{"compound": "monoclinic hafnium dioxide", "method": "a photodiode's simulation (drift-diffusion, with HSE06's gap and AMSET on r2SCAN's bands)", "photodiode 3 dB bandwidth [GHz]": 2.30, "bandwidth-efficiency product [GHz]": 2.30, "saturation current density J_sat [A/cm²]": 394.1, "QE at 193 nm [%]": 100}